We ran r²SCAN+rVV10 on TiSi2 (010) [Fddd] with a cubic Al (111) overlayer and found that its ideal work of separation is 2.49 J/m^2, its d_min (film–substrate) is 2.50 Å and its contact potential difference is -0.525 eV.
We ran r²SCAN+rVV10 on cubic Co2MnSn (110) with a hexagonal C (0001) overlayer, coincidence cell 2 and found that its ideal work of separation is 0.426 J/m^2, its d_min (film–substrate) is 2.31 Å and its contact potential difference is -0.394 eV.
We ran r²SCAN+rVV10 on rhombohedral Ni3C (10-14) with a tetragonal NbTe4 (110) overlayer and found that its ideal work of separation is 2.42 J/m^2, its d_min (film–substrate) is 2.56 Å and its contact potential difference is -0.398 eV.
When cubic YNiSb (110) with a cubic KCl (100) overlayer, coincidence cell 3 is calculated with r²SCAN+rVV10, the ideal work of separation is 0.530 J/m^2, the d_min (film–substrate) is 2.83 Å and the dipole-induced potential shift at the interface is -1.43 eV.